Calculated properties

Calculations on a surface Ru atom (bonded to H and 9 Ru, and to C of the adsorbate; 1.1 Å below the adsorbate-free surface's top heavy atom) beside intact adsorbed CoCp2 on Ru(0001) surface with a 1/4 ML p(2×2) oxygen adlayer in hcp hollow sites (adsorption density 0.99 nm⁻²) with PBEsol ΔSCF on r²SCAN+rVV10 geometries (remark: its lab check passed, but had no case like this) yield a core-level Ru 3d5/2 binding energy (from the Fermi level, calibrated to one measured line) of 279.67 eV and a core-level Ru 3d5/2 binding-energy shift (relative to the substrate's own line) of -0.32 eV.